Simulation summary

| Compound | Symmetry | Case | Functional | Computed band-gap energy [eV] |
|---|---|---|---|---|
| Hf2Mo | Cmcm | - | optB86b-vdW | 0.00 |
| Al4CN2O | I-42m | at 3 GPa | DD-r2SCANH | 3.74 |
| Ti$_{2}$N$_{2}$S | I4/mmm | - | r2SCAN+SOC | 0.52 |
| Rb$_{3}$ScAl$_{2}$Sb$_{3}$H$_{3}$ | R3 | - | hybrid DFT (HSE06) | 2.33 |